First-principles data

oxidation by H$_{2}$O$_{2}$ in water of the Ge–Si bond in SiGe under native oxide (modeled as a Ge(OSiH$_{3}$)$_{3}$-SiH$_{3}$ cluster), 3 further explicit waters, etchant at 1 mol/L, multistep oxidation by B3LYP-D4/C-PCM (remark: this method missed its lab check; ωB97M-V's barriers for Ge and SiGe are far above those from measured etch rates) → free-energy increase ΔG at 25 °C between the two states identified by ωB97M-V as setting the barrier 71.9 kJ/mol
quartz (SiO$_{2}$) [P3$_{2}$21], O–C defect pair (O$_{\mathrm{i}}$–C$_{\mathrm{Si}}$), charge +1, spin 1/2, about C1 symmetry, nucleus: Si with 4 O at 1.60 to 1.61 Å, 3.51 Å from the atom with the most spin by PBEsol on HSE06 geometries → Voronoi spin population of the atom 0.000 electrons
Cu [Fm$\bar{3}$m], Mo_Cu-H_i pair, 108-site supercell, 3.22 Å apart, sharing 3 host neighbours, H beside 6 Cu by r2SCAN → minimum H-Cu distance 1.80 Å
NiSi$_{2}$ [Fm$\bar{3}$m], Zr dopant on a Ni site by PBEsol (remark: it may have changed its form; not checked against measurements) → formation energy shift under -2% in-plane biaxial strain on (001) 226 meV, formation energy shift under +2% in-plane biaxial strain on (001) -329 meV
Zr(NEtMe)4 adsorbed on bare C54-TiSi2(001), coverage 0.64 per nm², intact by r2SCAN+rVV10 (remark: not checked against measurements; the thin slab distorts; the surface is metastable, as it has a lower form; a bond of the surface opens) → ΔE$_{ads}$ (negative means binding) -3.45 eV
Ga-Zn-O in the amorphous phase (Ga:Zn at. ratio 5:1), Ga atom (neighbours O at 1.85, 1.87, 1.91 and 1.94 Å; nearest metal Ga at 2.66 Å; 2.3 Å from the defect) at an O vacancy holding one H (charge 0; as H on metal; the missing O was bonded to 2 Ga and 2 Zn; nearest metals Zn at 1.8 Å, Ga at 1.9 Å, Zn at 2.2 Å, Ga at 2.3 Å and Ga at 3.2 Å) by HSE06 on r2SCAN geometries (remark: not checked against measurements; a learned potential made the glass; this method's Ga and In couplings were 30 to 70% too small in two measured radicals; the isotropic part lacks core polarization; this form is never the stable one in HSE06) → Fermi contact term of the ⁶⁹Ga nucleus 439 MHz, ⁶⁹Ga hyperfine tensor principal component with the smallest absolute value 392 MHz, principal value of A(⁶⁹Ga) with the second-largest magnitude 398 MHz, ⁶⁹Ga hyperfine coupling A$_{zz}$ (largest-magnitude principal value) 527 MHz
Co(tmeda)Cl2 adsorbed on Co/Si-terminated CoSi(100) precovered with 16.6 Si per nm², 1.56 nm² cell, tmeda: tetramethylethylenediamine by rev-vdW-DF2 (remark: the surface itself rearranges; the layer rearranges into a lower form than its reference; an adsorbed state may be short-lived) → d$_{min}$(Co–Si), adsorbate Co to surface Si 2.18 Å, d$_{max}$(Co-N) within the adsorbate 2.23 Å, d$_{max}$(C-N) within the adsorbate 1.49 Å, intra-adsorbate C–C bond length 1.52 Å, d$_{max}$(Co-Cl) within the adsorbate 2.27 Å
amorphous indium gallium zinc oxide with an atomic ratio of In:Ga:Zn = 5:1:3, O atom (bonded to 4 In; 2.29 Å from the defect) at interstitial H (charge -1; as H on metal; nearest metals In at 1.9 Å, In at 1.9 Å, In at 2.5 Å, In at 2.8 Å and Zn at 3.3 Å) by r2SCAN (remark: not checked against measurements; a learned potential made the glass; usually not the lowest form at this charge; without the cell's charged background, about 0.2 eV higher per unit of positive charge; with the core hole its sign may differ) → O 1s binding energy shift in the initial-state approximation, relative to the O mean in the pristine film -0.36 eV, initial-state O 1s core-level binding energy shift relative to the same atom in the defect-free structure -0.45 eV
Gd-substituted wurtzite AlN (16.7% cation-site substitution), stress-free, one quasi-random Al40Gd8N48 cell, single domain by PBEsol (remark: not checked against measurements) → piezoelectric stress coefficient e$_{33}$ 1.70 C/m², piezoelectric stress coefficient e$_{31}$ -0.72 C/m², piezoelectric stress coefficient e$_{15}$ -0.42 C/m², e$_{31}$,f -1.43 C/m²
slab of hexagonal wurtzite Al$_{0.67}$Sc$_{0.33}$N(0001) in contact on both sides with the (0001) surface of short-circuited ruthenium electrodes, 6 cation planes thick, ordered alloy with zigzag chains of the rarer cation, hcp Ru strained to fit the film, abrupt single-domain model by HSE06 band edges on the r2SCAN+rVV10 line-up (remark: this method missed its lab check; the film is so thin that its interfaces distort its middle) → n-type Schottky barrier with polarisation pointing away from the interface 1.61 eV, φ$_{Bn}$ at the interface where P points from the film into the electrode 2.11 eV, hole SBH at the interface on the tail side of the polarization vector 2.54 eV, Φ$_{p}$ (P pointing toward the interface) 2.04 eV
low-density amorphous structure of InGaZnO$_{4}$ at 4.75 grams per cubic centimetre, Zn atom (bonded to 4 O; 3.78 Å from the defect) at an O vacancy (charge 0; the missing O was bonded to 3 In and 1 Ga; nearest metals In at 2.0 Å, Ga at 2.0 Å, In at 2.2 Å, In at 2.5 Å and Zn at 3.5 Å) by r2SCAN (remark: such values missed their lab check; a learned potential made the glass) → ⁶⁷Zn NMR quadrupolar coupling parameter C_Q 30.4 MHz, electric field gradient asymmetry parameter 0.65
electron-impact ion-pair formation from gas-phase SiH$_{3}$(NSi$_{2}$H$_{6}$) yielding SiH$_{3}$⁻ and rearranged NSi$_{2}$H$_{6}$⁺ by PBE0-D3(BJ)//ωB97X-D3(BJ) (remark: not checked against measurements) → 0 K thermochemical threshold energy 9.00 eV
amorphous indium gallium zinc oxide with an atomic ratio of In:Ga:Zn = 2:2:1, O atom (bonded to 1 In and 2 Ga at 1.83 to 2.26 Å), defect-free, quenched sample 2 by r2SCAN (remark: such values missed their lab check; a learned potential made the glass) → ¹⁷O NMR quadrupolar coupling parameter C_Q 5.87 MHz, electric field gradient asymmetry parameter 0.61
Pt(O$_{2}$CH)$_{2}$(g) dissociating to Pt(O$_{2}$CH)(g) and O$_{2}$CH(g) by B2GP-PLYP-D3(BJ)//ωB97X-D3(BJ) (remark: not checked against measurements) → bond dissociation energy (BDE) at 0 K 4.85 eV
ZnSrSb$_{2}$ [Pnma], r2SCAN structure, axes b < c < a by r2SCAN + Boltzmann transport with a constant relaxation time (remark: this method missed its lab check on Hall coefficients for a constant mean free path; without dispersion, so weakly bound layers or chains may lie too far apart; its Fermi surface is small, so slight doping could change this greatly) → ordinary Hall coefficient R$_{0}$ at 295 K in a weak field parallel to a (negative for electron-like carriers) 1020 ×10⁻¹⁰ m³/C, normal Hall coefficient at 295 K (low field along b, negative for n-type conduction) 261 ×10⁻¹⁰ m³/C, weak-field ordinary Hall constant at 295 K for a c-axis field (positive if hole-like) 175 ×10⁻¹⁰ m³/C, ordinary Hall coefficient R$_{0}$ in the weak-field limit at 295 K, averaged over directions (negative for electron-like carriers) 486 ×10⁻¹⁰ m³/C
single Pt dopant replacing a host atom 3.9 Å under the Pd(100) surface by rev-vdW-DF2 → signed vertical distance of Pt above the clean slab's top atoms -3.87 Å, off-site displacement of Pt 0.01 Å, nearest Pt–Pd separation 2.76 Å, net charge on platinum (Bader partitioning) -0.15 e, largest host-lattice atomic displacement u$_{max}$ 0.02 Å